compound & symmetry & system & functional & total energy per atom referenced to zero strain [meV per atom] & shear component of the stress tensor [GPa] \\
\hline
tin lead germanide (SnPbGe$_4$) & Imm2 & +6.75% shear strain between [010] and [100] & PET-OMAD-S (machine-learned potential) & 5.290 & 0.930 \\